DFT results

With DFT-r2SCAN, we obtain for Bi2Rh3Sn in Cmcm a Bader partial charge averaged over Rh sites of -0.54 e, a Bader partial charge averaged over Sn sites of 0.67 e and a Bader partial charge averaged over Bi sites of 0.48 e. With DFT-r2SCAN, we obtain for Sr2PtCmO6 in P2_1/c a Bader partial charge averaged over Sr sites of 1.62 e, a Bader partial charge averaged over Pt sites of 1.72 e, a mean net Bader charge per curium atom of 2.15 e and a Bader partial charge averaged over O sites of -1.19 e. With DFT-r2SCAN, we obtain for BaN3W in P1 a r2SCAN Eg w/o SOC of 1.49 eV. Calculations on O6Ra2ReZn in Fm-3m with DFT-r2SCAN yield a DOS at EF of 0.39 per eV per atom.